* homogeneous gas reaction HfF₄ + SiH₃ → HfF₃ + SiH₃F (abstraction route): transition-state theory with Eckart tunneling on ωB97M-V//ωB97X-D3(BJ) (remark: not checked against measurements; strong spin-orbit coupling is left out) log₁₀[k_∞(100 °C)/(cm³ molec⁻¹ s⁻¹)] -18.6, log₁₀[k_∞(200 °C)/(cm³ molec⁻¹ s⁻¹)] -17.3, log₁₀[k_∞(300 °C)/(cm³ molec⁻¹ s⁻¹)] -16.5, log₁₀[k_∞(400 °C)/(cm³ molec⁻¹ s⁻¹)] -15.9
* gas-phase silyl group transfer between SiH₂Cl₂ and SiHCl₃ producing SiH₂ClSiCl₃ and HCl: transition-state theory with Eckart tunneling on PBE0-D3(BJ)//ωB97X-D3(BJ) (remark: not checked against measurements) log₁₀[k_∞(100 °C)/(cm³ molec⁻¹ s⁻¹)] -46.8, log₁₀[k_∞(200 °C)/(cm³ molec⁻¹ s⁻¹)] -40.0, log₁₀[k_∞(300 °C)/(cm³ molec⁻¹ s⁻¹)] -35.5, log₁₀[k_∞(400 °C)/(cm³ molec⁻¹ s⁻¹)] -32.3
* gas-phase reaction HfCp2Cl2 + SiH3OH → Hf(OSiH3)CpCl2 + CpH, second reactant: a molecular model of a lone silanol, in its smallest model; surface modeled: silica: transition-state theory with Eckart tunneling on ωB97M-V//ωB97X-D3(BJ) (remark: not checked against measurements; part of the path wasn't followed, so the barrier may be higher) log₁₀[k_∞(100 °C)/(cm³ molec⁻¹ s⁻¹)] -23.6, log₁₀[k_∞(200 °C)/(cm³ molec⁻¹ s⁻¹)] -21.9, log₁₀[k_∞(300 °C)/(cm³ molec⁻¹ s⁻¹)] -20.7, log₁₀[k_∞(400 °C)/(cm³ molec⁻¹ s⁻¹)] -19.9
* gas-phase reaction HfCp2Cl2 + cyclo[OSiH2OSiH2OSiH2] → Hf(OSiH2OSiH2OSiH2Cl)Cp2Cl, second reactant: a molecular model of a siloxane ring of three Si; surface modeled: silica: transition-state theory with Eckart tunneling on ωB97M-V//ωB97X-D3(BJ) (remark: not checked against measurements) log₁₀[k_∞(100 °C)/(cm³ molec⁻¹ s⁻¹)] -29.0, log₁₀[k_∞(200 °C)/(cm³ molec⁻¹ s⁻¹)] -26.2, log₁₀[k_∞(300 °C)/(cm³ molec⁻¹ s⁻¹)] -24.4, log₁₀[k_∞(400 °C)/(cm³ molec⁻¹ s⁻¹)] -23.1
* bimolecular gas-phase exchange HfCl₄ + Si₂H₆ → HfHCl₃ + SiH₃SiH₂Cl: transition-state theory with Eckart tunneling on r2SCAN-D4//ωB97X-D3(BJ) (remark: not checked against measurements) log₁₀[k_∞(100 °C)/(cm³ molec⁻¹ s⁻¹)] -30.5, log₁₀[k_∞(200 °C)/(cm³ molec⁻¹ s⁻¹)] -27.1, log₁₀[k_∞(300 °C)/(cm³ molec⁻¹ s⁻¹)] -24.9, log₁₀[k_∞(400 °C)/(cm³ molec⁻¹ s⁻¹)] -23.3
* gas-phase oxidative addition Pt(CH3)2(cod) + HI → PtH(CH3)2(cod)I, cod: 1,5-cyclooctadiene: transition-state theory with Eckart tunneling on ωB97M-V//ωB97X-D3(BJ) (remark: this method missed its lab check on rates; may be far slower at low pressure) log₁₀[k_∞(100 °C)/(cm³ molec⁻¹ s⁻¹)] -21.3, log₁₀[k_∞(200 °C)/(cm³ molec⁻¹ s⁻¹)] -19.8, log₁₀[k_∞(300 °C)/(cm³ molec⁻¹ s⁻¹)] -18.8, log₁₀[k_∞(400 °C)/(cm³ molec⁻¹ s⁻¹)] -18.1
* gas-phase reaction Al(CH3)3 + HOSiH2OSiH2OH → Al(OSiH2OSiH2OH)(CH3)2 + CH4, second reactant: a molecular model of a pair of neighbouring silanols; surface modeled: silica: transition-state theory with Eckart tunneling on PBE0-D3(BJ)//ωB97X-D3(BJ) (remark: not checked against measurements; a proton relay through the neighboring OH wasn't searched, and can be far lower; overstated, as the saddle lies below the reactants) log₁₀[k_∞(100 °C)/(cm³ molec⁻¹ s⁻¹)] -11.8, log₁₀[k_∞(200 °C)/(cm³ molec⁻¹ s⁻¹)] -12.7, log₁₀[k_∞(300 °C)/(cm³ molec⁻¹ s⁻¹)] -13.2, log₁₀[k_∞(400 °C)/(cm³ molec⁻¹ s⁻¹)] -13.5
* gas-phase oxidative addition of CH₃CH₂I to Co(CO)₃ to form Co(C₂H₅)I(CO)₃: transition-state theory with Eckart tunneling on PW6B95-D3(BJ)//ωB97X-D3(BJ) (remark: the same calculation in ωB97M-V missed its lab check on rates; may be far slower at low pressure; backside and radical paths weren't searched) log₁₀[k_∞(100 °C)/(cm³ molec⁻¹ s⁻¹)] -22.6, log₁₀[k_∞(200 °C)/(cm³ molec⁻¹ s⁻¹)] -20.9, log₁₀[k_∞(300 °C)/(cm³ molec⁻¹ s⁻¹)] -19.8, log₁₀[k_∞(400 °C)/(cm³ molec⁻¹ s⁻¹)] -19.0